Calculated properties

[DFT (r2SCAN)] Y4BiSeS2 in P2/m: average Y Bader charge = 1.71 e, average Bi Bader charge = -1.71 e, average Se Bader charge = -1.55 e, average S Bader charge = -1.79 e
[hybrid DFT (HSE06)] HfN2TeTh in No. 11: calculated smallest direct band-gap energy Eg,dir = 2.35 eV, calculated SOC-corrected band gap = 2.03 eV, calculated spin-orbit-corrected direct band-gap energy = 2.25 eV
[DFT (r2SCAN)] Ga2LaRh2Y in No. 164: interband part of Im ε(ω) at a photon energy of 3 eV = 12, interband part of Im ε(ω) at a photon energy of 5 eV = 4.2
[hybrid DFT (HSE06)] CuGdOSe in No. 129: calculated E_gap = 2.45 eV
[DFT (r2SCAN)] F6GaZn in No. 148: elastic modulus c15 = -1.3 GPa
[DFT (r2SCAN)] NiZn2Zr in No. 63: size of the Ni NMR quadrupolar coupling CQ = 16.6 MHz, highest Ni NQR frequency = 8.41 MHz, electric field gradient Vzz at Zn = 3.01 ×10²¹ V/m², η of the EFG at Zn = 0.76, size of the Zn NMR quadrupolar coupling CQ = 8.89 MHz, highest Zn NQR frequency = 2.45 MHz
[DFT (r2SCAN)] Ga3PdPtRhSc3 in No. 174: reflectivity (450 nm) = 44 %, reflectivity (550 nm) = 52 %, reflectivity (633 nm) = 50 %, reflectivity (650 nm) = 50 %
[r2SCAN+rVV10] As2K3Lu in No. 72: size of the As NMR quadrupolar coupling CQ = 37.0 MHz, highest As NQR frequency = 18.5 MHz
[DFT (r2SCAN)] Pt9V2Zn in No. 123: size of the Zn NMR quadrupolar coupling CQ = 2.74 MHz, highest Zn NQR frequency = 0.822 MHz
[DFT (r2SCAN)] Al2CuFe in No. 123: plasma energy ħω_p = 4.94 eV, square root of the mean-square Fermi velocity = 6.62 ×10⁵ m/s, λ × ρ0 = 13.9 ×10⁻¹⁶ Ω m², minimum plasma frequency = 2.88 eV, maximum Drude plasma frequency = 5.70 eV, ρλ product along the best axis = 10.6 ×10⁻¹⁶ Ω m²
[r2SCAN+rVV10 shifted to the HSE06 gap] HfMnSe3 in No. 40: n(0) = 2.92, high-frequency relative permittivity = 8.52, refractive index at 589 nm = 3.51, birefringence in the long-wavelength limit = 0.278, 589 nm birefringence = 0.473, energy at which direct absorption first reaches 1 per micrometre = 1.99 eV
[DFT (r2SCAN)] Pd2PtRh in No. 123: saturation magnetization = 0.45 T, spin polarization at the Fermi level = -11 %
[DFT (r2SCAN)] Sr3Mn2Cu2As4 in P-3m1: mean Bader basin volume V_Bader of Sr = 19.0 Å^3, mean Bader basin volume V_Bader of Mn = 15.2 Å^3, mean Bader basin volume V_Bader of Cu = 18.2 Å^3, mean Bader basin volume V_Bader of As = 31.5 Å^3
[r2SCAN+rVV10 shifted to the HSE06 gap] C6H4N2O7U in No. 5: refractive index at 589 nm in a direction 30° from the a axis = 1.63, index of refraction at 589 nm for light polarized 17° from the c-axis = 1.77, refractive index at 589 nm for light polarized along b = 1.82
[DFT (r2SCAN)] BaO6RuSn in No. 163 (remark: elastically unstable): elastic modulus c11 = 171 GPa, elastic modulus c12 = 117 GPa, elastic modulus c13 = 48.7 GPa, elastic modulus c33 = 88.2 GPa, elastic modulus c44 = 25.2 GPa, elastic modulus c15 = 23.4 GPa
[DFT (r2SCAN)] MnS4Zn3 in No. 156: energy separation to the next valence band of the same spin = 0.04 eV